Simulation summary

Calculations on B1 C1 Hf2 N1 Zr1 (Pc) (periodic 2/2 multilayer) with DFT-PBEsol yield a N–neighbour distance averaged over the 6 closest atoms of 2.307 angstrom and a B–neighbour distance averaged over the 6 closest atoms of 2.352 angstrom.
Calculations on C2 Hf1 Mo1 N2 Zr2 (Pm) (periodic 2/2 multilayer) with DFT-r2SCAN yield a N–neighbour distance averaged over the 6 closest atoms of 2.317 angstrom and a C–neighbour distance averaged over the 6 closest atoms of 2.314 angstrom.